Computed values

r²SCAN+rVV10 on r²SCAN geometries gives one Ru interstitial in porous carbon-doped oxide (SiCOH) with a methyl-to-Si ratio of 2/3 (charge state +1, E_F at midgap, averaged over the lowest-energy site of each cell) (remark: not checked against measurements; the glass is a bond-switching model) a solution energy with respect to elemental bulk Ru of 5.02 eV and an insertion energy relative to an isolated Ru atom of -1.65 eV. ωB97M-V//ωB97X-D3(BJ) predicts that gaseous TiCpH3 (name: (cyclopentadienyl)trihydridotitanium) (remark: not checked against measurements) has a first vertical ionization energy of 9.72 eV, an ionization energy (adiabatic, cation rearranged) of 6.69 eV, an electron affinity at the fixed neutral geometry of 0.78 eV, an adiabatic electron affinity (EA_a) of 1.26 eV and a vertical detachment energy of the anion of 1.51 eV. PBEsol predicts that cluster of 6 Pd atoms on Cu(111) (lowest-energy isomer identified, without surface reaction) (remark: the same calculation in r2SCAN+rVV10 missed its lab check; a larger cell may hold a lower, longer shape) has an island binding energy per atom with respect to well-separated adatoms (> 0 if bound) of 0.53 eV, a dissociation energy for loss of one atom as an isolated adatom of 0.81 eV, an energy per atom above the bulk-metal reference of 0.44 eV, a cluster binding energy per atom with respect to atoms in vacuum (> 0 if bound) of 4.00 eV, an energy required to break up into separate 4- and 2-atom clusters on the surface of 1.15 eV and an energy required to break up into separate 3- and 3-atom clusters on the surface of 1.21 eV. transition-state theory on optB88-vdW//r²SCAN+rVV10 predicts that RuO4 adsorbed on a full inhibitor layer of butylphosphonic acid (bound by BuPO3H2 + OH* → PC4H10O3* + H2O; 3.4 per nm²), less one molecule per cell, on amorphous SiO2 with 4.1 OH/nm² (in-plane cell area 1.45 nm²) (remark: not checked against measurements; one patch of a glass that a learned potential made; the slab has a lower form; with estimated vibrations) has an Arrhenius activation energy of molecular desorption at 250 °C of 0.67 eV, a 150 °C rate constant for desorption as the intact molecule, as log10(k/s⁻¹) of 7.4, a 250 °C rate constant for desorption as the intact molecule, as log10(k/s⁻¹) of 8.9 and a 350 °C rate constant for desorption as the intact molecule, as log10(k/s⁻¹) of 10.0. r2SCAN predicts that an In atom (bonded to 5 O; to 6 O without the defect; 3.88 Å from the defect) at an O vacancy holding two H (charge 0; as two H on metals; the missing O was bonded to 1 In and 2 Ga; nearest metals Ga at 1.8 Å, In at 2.2 Å, Ga at 2.5 Å, Ga at 2.9 Å and Ga at 3.5 Å) in In-Ga-O in the amorphous phase (In:Ga at. ratio 3:1) (remark: such values missed their lab check, which had only other elements; a learned potential made the glass) has a ¹¹⁵In NMR quadrupolar coupling parameter C_Q of 200 MHz and a η_Q of 0.56. scalar-relativistic MP2 predicts that the vanadium–selenium neutral-atom pair in isolation (lowest electronic state found, relative to the separated-atom limit) (remark: not checked against measurements; less sure, as one determinant describes the pair poorly) has a pair interaction energy at an interatomic distance of 1.2 Å of 43.52 eV. r²SCAN-D4//PBE0-D3(BJ) gives the gas-phase reaction Rh(MeCp)(chd) + H2 → RhH(chd) + MeCpH (chd: 1,3-cyclohexadiene) (remark: not checked against measurements; the saddle lies below the separated products; oxidative addition wasn't searched) an enthalpy of activation at 298 K (one step, relative to separated reactants) of 150.6 kJ/mol. transition-state theory with Eckart tunneling on ωB97M-V//ωB97X-D3(BJ) predicts that the gas-phase ligand exchange RhCp(CO)2 + AlCl3 → RhCl(CO)2 + AlCpCl2 (remark: not checked against measurements; in ωB97M-V at 300 °C it's limited by the products' separation, so only an upper bound) has a log10 of the per-collision reaction probability at 100 °C in the high-pressure limit of -19.6, a log10 of the per-collision reaction probability at 200 °C in the high-pressure limit of -15.1, a log10 of the per-collision reaction probability at 300 °C in the high-pressure limit of -12.3 and a log10 of the per-collision reaction probability at 400 °C in the high-pressure limit of -10.3. r2SCAN gives Cr migration by the vacancy mechanism in Al3Sc (space group Pm-3m) (on Al's site, paired with a vacancy of Al) (remark: not checked against measurements; activation energies built on it missed their lab check) an activation energy for migration in three dimensions of 1.18 eV and an E_saddle,max (solute hops) − E_min (solute–vacancy pair) of 1.18 eV. optB88-vdW//rev-vdW-DF2 predicts that the reaction Ir(cod)* + O* → Ir* + cyclo[CH(O)CH2CH2CHCHCH2CH2CH]* on Ir(211) (cod: 1,5-cyclooctadiene) (remark: this method puts whole depositions too far uphill) has a reaction energy E_rxn, non-interacting separate adsorbates of 1.08 eV. HISS gives an In-site vacancy (VIn) in zincblende indium monophosphide (space group F-43m) (overall spin moment 2 μB when the defect charge is -1, 1 μB when it is -2) (remark: the same atoms are lower as another defect; the spin is unsure) a mass-weighted structural difference ΔQ = (Σ m_i ΔR_i²)^½ between charge states -1 and -2 of 4.81 amu^½ Å and a largest atom displacement on changing charge state, -1/-2 of 0.46 angstrom. rev-vdW-DF2 gives BCl2* on Mo(110) (remark: this method missed its lab check; some starts fell apart, so it may be short-lived) a reaction energy to form it from the gases HCl, BH3 and H2 of -3.41 eV.